HgSn2S3 (100) surface (No. 139), 8.1 Å thick layer by r²SCAN → surface energy 0.0 J/m²
Pt2Mg5 (001) surface (No. 15), 3.7 Å thick layer by r²SCAN → surface energy 1.1 J/m²
Nb2ScB6 (10-10) surface (No. 191), 18.6 Å thick layer by HSE (remark: doubtful: it includes the strain energy of another functional's geometry) → surface energy 3.8 J/m²
Ga6Ag5Mg (010) surface (No. 12), 4.4 Å thick layer by GGA-PBEsol → surface energy 1.0 J/m²
BiFeSc4 (001) surface (No. 15), 10.3 Å thick layer by r²SCAN → surface energy 1.4 J/m²
NiCu2O3 (010) surface (No. 59), 18.7 Å thick layer by PBEsol+SOC (remark: not the ground state) → surface energy 1.0 J/m²
Mo8Nb2Hf (001) surface (No. 12), 20.6 Å thick layer by HSE (remark: doubtful: it includes the strain energy of another functional's geometry) → surface energy 3.3 J/m²
AlGa2BAs4 (11-20) surface (No. 160), 5.8 Å thick layer by r2SCAN+D4 → surface energy 0.8 J/m²